DFT results

## rhombohedral Ga2Al3BN6 (R3, #146)
PET-OMat-S (machine-learned potential) results
stiffness matrix element C44: 117.7 GPa
Poisson's ratio (Hill): 0.227
Vickers hardness HV from an empirical formula: 19.98 GPa
polycrystalline longitudinal sound velocity: 9.309 km/s
speed of sound (shear waves, polycrystal): 5.530 km/s
Debye temperature from elastic constants: 843.9 K

## tetragonal La2Pd4Al3Si (P-4m2, #115), under biaxial strain of +1.6% in the (100) plane
PET-MAD-S 1.6 (machine-learned potential) results
energy difference ΔE with respect to the unstrained lattice: 4.831 meV/atom
average in-plane normal stress (+ tensile, − compressive): 2.437 GPa

## W2GaC (P63/mmc)
LDA results
computed band gap: 0.00 eV

## orthorhombic Co2Ni3Al3 (Amm2, #38), at a pressure of 2.5 GPa
SevenNet-0 (machine-learned potential) results
remark: doubtful: it relaxed to a cell whose proportions differ from the given one's by over 8%
volume per atom: 11.5 Å3/atom

## orthorhombic PbGe2Si5 (Pmm2, #25), under uniaxial strain of +1.2% in the [001] direction
r2SCAN results
energy difference ΔE with respect to the unstrained lattice: 1.066 meV/atom
longitudinal stress in uniaxial tension (+) or compression (−): 1.226 GPa

## tetragonal SrCuSF (P4/nmm, #129)
HSE06 results
remark: doubtful
harmonic average of the effective mass of holes over crystal directions: 0.880 m0

## tetragonal Ba2TiSnO6 (P4/mmm, #123), 67% unlike-species pairs, P4/mmm ordering
PET-OMat-S+D3(BJ) (machine-learned potential) results
volume per atom: 13.6 Å3/atom

## rhombohedral Ba2LaTaO6 (R-3, #148)
evGW0@r²SCAN results
remark: doubtful: the cells may differ in a second way, such as a distortion that only some of them made, so their differences needn't come from the stated change
computed band gap: 5.48 eV

## rhombohedral Lu6MoO12
r2SCAN results
formation energy per atom: -3.57 eV atom⁻¹

## orthorhombic Ge5Si4C (Imm2, #44), under biaxial strain of -0.5% in the (001) plane
r2SCAN results
DOS near EF (about ±0.2 eV): 0.060 states/eV per atom
energy difference ΔE with respect to the unstrained lattice: 0.582 meV/atom
average in-plane normal stress (+ tensile, − compressive): -0.910 GPa

## hexagonal NbNi7 (P-6m2, #187)
LDA results
volume per atom: 10.8 Å3/atom

## β-brass (CuZn) (Pm-3m, #221), under biaxial strain of +1.5% in the (111) plane
PET-OMAD-S (machine-learned potential) results
remark: without LO-TO splitting
highest optical phonon frequency at Γ: 209 cm^-1